{"compound": "layered hexagonal (held flat) Al0.75Sc0.25N with Zn on 4.17% of the cation sites and Hf on 4.17% of the cation sites", "system": "stress-free, one quasi-random Al32Sc12Hf2Zn2N48 cell", "method": "r²SCAN+rVV10", "effective coordination number of Al": 4.5, "mean bond length of Al [Å]": 1.969, "effective coordination number of Hf": 4.8, "mean bond length of Hf [Å]": 2.075, "effective coordination number of Sc": 4.9, "mean bond length of Sc [Å]": 2.110}
{"compound": "In2O3(111) (bixbyite, Ia-3, fluorinated surface, 3.4 F/nm²)", "system": "ligand transfer F* + Ga(NMe2)3 → NMe2* + GaF(NMe2)2, which hands NMe2 to a top In atom (originally bonded to 3 O and 3 F), simulation cell with a 1.78 nm² cross-section parallel to the surface", "method": "HSE06-D3(BJ)//r²SCAN+rVV10", "remark": "r2SCAN+rVV10 missed its lab check on barriers; a higher saddle may lie on the way; the reagent may bind far more strongly at the surface's O", "activation barrier (from the adsorbed state) [eV]": 2.25}